We ran r2SCAN meta-GGA on chalcopyrite lithium aluminum telluride and found that its volume is 30.2 Å^3/atom.
When orthorhombic Fr4Br3I [Cmmm] is calculated with r2SCAN meta-GGA, the calculated minimum direct band gap is 4.129 eV.
When tetragonal Ti-Cd compound TiCd2 [P4/nmm] is calculated with DFT (PBEsol) (remark: without LO-TO splitting), the highest Γ-point phonon frequency is 259 cm^-1.
When γ′-Ni3Al [Pm-3m] (+3.6% biaxial strain in the (110) plane) is calculated with DFT-LDA, the volume is 11.0 Å^3/atom.